Simulation summary

NbAu5 in Cmmm, #65, +2% biaxial strain in the (001) plane, other dimensions held; hybrid DFT (HSE06); calculated VBM–CBM gap: 0.00 eV
C14H4S12 in P-1, #2; r²SCAN+D3(BJ)-ATM; calculated VBM–CBM gap: 1.20 eV
antifluorite magnesium germanide in Fm-3m, #225, -1% biaxial strain in the (111) plane; MN12-SX; calculated VBM–CBM gap: 0.67 eV [experiment: unstrained Mg2Ge (Fm-3m): band gap 0.57 eV]
Ba2SiGeTe6 in P-1, P-1 order with 0% unlike pairs; DFT (r2SCAN); calculated VBM–CBM gap: 1.09 eV